Relaxed structures from a DFT study of the gas-phase protolysis Nb((CH3)3CN)(N(CH3)2)3 + (CH3)2NNH2 → Nb(CH3N(CH3)NH)((CH3)3CN)(N(CH3)2)2 + HN(CH3)2

They can include metastable forms and fragments. Learned potentials proposed many of the starting structures.

A free molecule (10 C, 28 H, 5 N and 1 Nb atoms, singlet), relaxed in ωB97X-D3(BJ):
44
pbc="F F F"
Nb -0.204 0.106 0.08
C 2.981 -2.135 0.478
H 3.343 -1.301 1.099
H 2.244 -2.704 1.066
H 3.834 -2.795 0.249
C 2.334 -1.602 -0.809
C 1.811 -2.771 -1.658
H 2.631 -3.449 -1.945
H 1.061 -3.345 -1.091
H 1.332 -2.395 -2.575
C 3.351 -0.777 -1.612
H 4.217 -1.394 -1.904
H 3.712 0.073 -1.013
H 2.883 -0.376 -2.525
N 1.227 -0.748 -0.456
C -2.433 0.091 2.737
H -3.098 0.958 2.865
H -1.444 0.329 3.151
H -2.858 -0.768 3.293
N -2.285 -0.221 1.318
C -3.561 -0.517 0.672
H -3.379 -0.714 -0.393
H -4.242 0.342 0.771
H -4.042 -1.406 1.125
N -1.311 -1.219 1.079
H -1.527 -2.131 1.462
C -0.669 0.521 -2.967
H 0.189 -0.164 -2.99
H -0.374 1.462 -3.473
H -1.487 0.071 -3.564
N -1.083 0.76 -1.598
C -2.2 1.684 -1.532
H -2.504 1.863 -0.489
H -3.087 1.299 -2.074
H -1.944 2.666 -1.977
C 1.852 1.869 1.607
H 2.197 2.84 1.198
H 1.972 1.918 2.708
H 2.513 1.081 1.224
N 0.477 1.595 1.237
C -0.419 2.634 1.708
H -1.46 2.418 1.422
H -0.156 3.623 1.284
H -0.393 2.732 2.813

The products' complex (12 C, 35 H, 6 N and 1 Nb atoms, singlet), relaxed in ωB97X-D3(BJ):
54
pbc="F F F"
Nb 0.143 0.2 0.577
C 2.174 2.201 -2.222
H 2.428 2.611 -3.212
H 2.942 1.463 -1.944
H 2.197 3.021 -1.488
C 0.785 1.544 -2.247
C -0.266 2.594 -2.642
H -0.261 3.425 -1.92
H -1.275 2.155 -2.651
H -0.057 3.002 -3.644
C 0.791 0.387 -3.258
H 1.557 -0.352 -2.979
H 1.01 0.751 -4.275
H -0.186 -0.121 -3.278
N 0.476 1.04 -0.928
C -2.707 -1.207 0.971
H -3.124 -0.302 1.433
H -2.099 -1.735 1.718
H -3.536 -1.866 0.655
N -1.86 -0.825 -0.164
C -2.623 -0.087 -1.171
H -2.007 0.054 -2.067
H -3.552 -0.618 -1.449
H -2.888 0.904 -0.776
C 1.985 -0.298 2.895
H 1.086 -0.886 3.135
H 2.836 -1.011 2.871
H 2.168 0.403 3.733
N 1.838 0.399 1.633
C 3.03 1.15 1.306
H 2.89 1.697 0.367
H 3.273 1.885 2.1
H 3.914 0.488 1.196
C -1.713 2.637 1.239
H -2.815 2.633 1.389
H -1.513 2.839 0.178
H -1.314 3.49 1.827
N -1.11 1.386 1.632
C -1.32 1.089 3.031
H -0.835 1.837 3.692
H -2.397 1.062 3.3
H -0.902 0.103 3.296
C 0.737 -3.225 -1.308
H 0.821 -2.318 -1.923
H 0.262 -4.023 -1.901
H 1.762 -3.554 -1.033
N -0.068 -2.928 -0.13
C -0.252 -4.111 0.698
H 0.716 -4.5 1.079
H -0.883 -3.858 1.561
H -0.743 -4.908 0.116
N 0.508 -1.875 0.624
H 1.452 -2.143 0.904
H -1.476 -1.697 -0.546

The reactants' complex (12 C, 35 H, 6 N and 1 Nb atoms, singlet), relaxed in ωB97X-D3(BJ):
54
pbc="F F F"
Nb -0.243 -0.219 0.407
C -1.263 0.404 -3.116
H -1.336 0.588 -4.201
H -1.946 1.094 -2.596
H -1.597 -0.623 -2.907
C 0.175 0.602 -2.612
C 1.119 -0.387 -3.312
H 0.799 -1.421 -3.11
H 2.148 -0.265 -2.937
H 1.126 -0.229 -4.403
C 0.632 2.045 -2.879
H -0.031 2.756 -2.361
H 0.616 2.276 -3.957
H 1.657 2.199 -2.507
N 0.21 0.358 -1.191
C -3.242 -0.951 0.06
H -3.589 -0.789 -0.983
H -3.359 -0.005 0.603
H -3.927 -1.696 0.513
N -1.867 -1.408 0.111
C -1.745 -2.685 -0.567
H -0.708 -3.046 -0.542
H -2.387 -3.456 -0.095
H -2.052 -2.621 -1.632
C 0.498 -2.596 2.09
H -0.234 -2.043 2.701
H 0.011 -3.544 1.786
H 1.348 -2.863 2.754
N 0.921 -1.813 0.945
C 1.895 -2.521 0.142
H 2.148 -1.94 -0.756
H 2.833 -2.723 0.702
H 1.513 -3.507 -0.195
C -1.871 2.418 0.826
H -2.979 2.4 0.827
H -1.534 2.58 -0.207
H -1.565 3.296 1.432
N -1.318 1.187 1.343
C -1.699 0.932 2.717
H -1.362 1.738 3.399
H -2.797 0.834 2.829
H -1.246 -0.004 3.083
C 2.903 0.813 0.587
H 3.104 -0.26 0.498
H 3.777 1.314 1.046
H 2.723 1.22 -0.416
N 1.703 1.013 1.409
C 1.427 2.444 1.545
H 1.165 2.85 0.559
H 0.585 2.58 2.23
H 2.312 2.98 1.939
N 1.865 0.46 2.717
H 2.755 0.777 3.107
H 1.927 -0.545 2.575
